Calculated properties

Task: estimate the r2SCAN result for Ba2Pd17 (R-3m).
Answer: compression modulus 126 GPa

Q: What does PBEsol give for Hf2NbC2 (C2/c, No. 15)?
A: The net magnetization is 0.00 μB per atom.

Q: What does HSE06+D3 give for Y12In11GaS36 (Pm, No. 6)?
A: The net magnetization is 0.00 μB per atom.

Q: What does the study of adsorption in BEEF-vdW (on RPBE's structures) give for the (110) surface plane of Co2FeAl (Fm-3m, No. 225) (slab: large)?
A: The BEEF-vdW ensemble uncertainty in the H adsorption energy is 0.08 eV, the BEEF-vdW ensemble uncertainty in the S adsorption energy is 0.16 eV and the BEEF-vdW ensemble standard deviation of E_ads(H) − E_ads(S) is 0.14 eV.

Task: estimate the r²SCAN+U result for SnVO4 (P-1, No. 2).
Answer: ρ 5.98 g cm⁻³ and ΔE vs. competing phases 43 meV atom⁻¹

Task: estimate the the study of doping limits (r²SCAN+rVV10, against HSE06's band edges) result for Bi2SnTe4 (R-3m, No. 166).
Answer: n-type Fermi-level pinning position below the conduction band edge 0.286 eV and p-type doping limit above the VBM 0.03 eV

Q: What does r²SCAN0 give for Ba9Ca17PdO27 (Cm, No. 8) (treated as non-magnetic)?
A: The volume per atom is 15.8 Å3/atom.

Task: estimate the r2SCAN result for KAgCO3 (Ibca, No. 73).
Answer: elongation of the crystal's equilibrium form 1.92, particle flatness (Wulff model) 1.11, Wulff area fraction of the main facet family 40 %, average surface energy γ_avg of the Wulff particle 0.257 J m⁻², E_f of a 5 nm nanoparticle -1.389 eV per atom and equilibrium crystal shape (ECS) sphericity Ψ 0.78

Q: What does the study of a defect (r²SCAN+rVV10, against HSE06's band edges) give for the point defect Cd(Al) in AgCd2AlTe4 (I-42m, No. 121)?
A: The mid-gap defect formation energy in the most favourable chemical-potential limit is 0.20 eV.

Task: estimate the r²SCAN+rVV10 result for the (110) surface plane of In2SbS (P4/mmm, No. 123).
Answer: surface energy σ 0.35 J m⁻²

Experimentally, ZnO (P63mc) has a band gap of 3.2 eV (bulk).
Task: estimate the HSE06 result for wurtzite ZnO (P63mc).
Answer: theoretical band gap E_g 2.55 eV

Q: What does a search for surface states (r²SCAN) give for CdIn4As4Se (Cm) (remark: may differ on a face or cut of like energy)?
A: The theoretical surface electronic gap from a semilocal exchange-correlation functional is 0.23 eV.

Task: estimate the r2SCAN result for Ca4TiN4 (P-1).
Answer: ρ 3.11 g cm⁻³, ΔE vs. competing phases -51 meV atom⁻¹ and E_coh 4.93 eV per atom

Q: What does r2SCAN give for CaGeF6 (Fm-3m)?
A: The theoretical band gap E_g is 7.37 eV.

Q: What does r²SCAN+rVV10 give for Li4Pd2Sn (R-3m, No. 166)?
A: The compression modulus is 57 GPa.

Q: What does r2SCAN give for DyInO3 (P63cm, No. 185)?
A: The compression modulus is 162 GPa.